DFT results

Crystal & Symmetry & Case & Theory & Remark & Result \\
\hline
monoclinic HfO₂ & P2₁/c, monoclinic & Mg_{Hf}–Sc_{Hf} center, charge state -1 & r2SCAN meta-GGA & such values missed their lab check, which had only other elements & initial-state ΔBE(Hf 4f) vs. defect-free crystal (single atom at r = 4.4 Å from defect center) -0.28 eV; initial-state ΔBE(Hf 4f) vs. defect-free crystal (single atom at r = 4.5 Å from defect center) -0.19 eV \\
ordered Hf₀.₅Zr₀.₅O₂ & Pc, monoclinic & C_{O}–La_{Zr} center, polar orthorhombic, layer-by-layer Hf/Zr ordering on (001), defect charge +1, O site (nearest neighbors: 2 Hf at 2.13–2.25 Å, 2 Zr at 2.13–2.26 Å) & r2SCAN meta-GGA & such values missed their lab check, which had only other elements; the frozen core may make Hf's shifts 10 to 20% too large & initial-state ΔBE(Hf 4f) vs. defect-free crystal (single atom at r = 2.7 Å from defect center) -0.40 eV; initial-state ΔBE(Hf 4f) vs. defect-free crystal (single atom at r = 2.8 Å from defect center) -0.16 eV; initial-state ΔBE(Hf 4f) vs. defect-free crystal (single atom at r = 4.9 Å from defect center) 0.56 eV \\